Calculated properties

the substitutionally Ni-doped Σ5 (310)[001] symmetric tilt GB in fcc Cu (one Ni atom per 0.20 nm² of boundary, pulled along its normal at 0 K with the lateral lattice held, 40-site bicrystal 3.6 Å across at its narrowest with boundaries 12 Å apart) was studied in RPBE (remark: not checked against measurements; the boundary hardly binds this guest, so it's unlikely to reach this coverage; too small to tell from the scatter between runs), where its relative change in ideal tensile strength σ_max from the clean-boundary value equals -0.7 %.